Q: What does r2SCAN give for LaNiPdSn2 (P4/nmm)?
A: The interband part of Im ε(ω) at a photon energy of 3 eV is 9.5 and the interband part of Im ε(ω) at a photon energy of 5 eV is 7.4.

Q: What does r2SCAN+rVV10 give for HgPo (Fm-3m)?
A: The interband part of Im ε(ω) at a photon energy of 0.5 eV is 10, the interband part of Im ε(ω) at a photon energy of 0.75 eV is 5.6, the interband part of Im ε(ω) at a photon energy of 1 eV is 5.1, the interband part of Im ε(ω) at a photon energy of 1.25 eV is 5.1, the interband part of Im ε(ω) at a photon energy of 1.5 eV is 14 and the interband part of Im ε(ω) at a photon energy of 2 eV is 41.